HSE06-D3(BJ)//r2SCAN+rVV10 run on clean Ge(001)-2×1, reaction Sb (adatom) + Ge (top layer) → Sb (top layer) + Ge (adatom) (incorporation of an adatom), 2.56 nm² cell (remark: not checked against measurements) finished: reaction energy for incorporation (negative = exothermic) = -0.27 eV
HSE06-D3(BJ)//r2SCAN+rVV10 run on bare InN(10-10) surface, reaction Si (adatom) + In (top layer) → Si (top layer) + In (adatom) (incorporation of an adatom), cell cross-section 1.61 nm² parallel to the surface (remark: not checked against measurements; its electronic state is in doubt) finished: reaction energy for incorporation (negative = exothermic) = -2.74 eV
HSE06-D3(BJ)//r2SCAN+rVV10 run on bare GaAs(110) surface, reaction P (adatom) + As (top layer) → P (top layer) + As (adatom) (incorporation of an adatom), cell cross-section 1.35 nm² parallel to the surface (remark: not checked against measurements) finished: reaction energy for incorporation (negative = exothermic) = -0.13 eV
r2SCAN+rVV10 run on clean (110) surface of GaP, reaction Si (adatom) + Ga (top layer) → Si (top layer) + Ga (adatom) (incorporation of an adatom), calculated in a cell of 1.25 square nanometers (remark: not checked against measurements) finished: incorporation energy (negative if favourable) = -0.97 eV
r2SCAN+rVV10 run on clean Si(001)-2×1, with its top layer of Ge, reaction N (adatom) + Ge (top layer) → N (top layer) + Ge (adatom) (incorporation of an adatom), 2.36 nm² cell (remark: not checked against measurements) finished: incorporation energy (negative if favourable) = -1.25 eV